Calculations on Mn substituting for Ga in zinc-blende GaAs (charge 0, spin 2, about C3v symmetry, nucleus: As with 3 Ga at 2.43 to 2.44 Å and 1 Mn at 2.52 Å, 2.52 Å from the atom with the most spin) with r2SCAN on HSE06 geometries yield an arsenic-75 quadrupolar coupling constant C$_{Q}$ of -28.4 MHz and a spin density integrated over the atom's Voronoi cell of -0.102 electrons.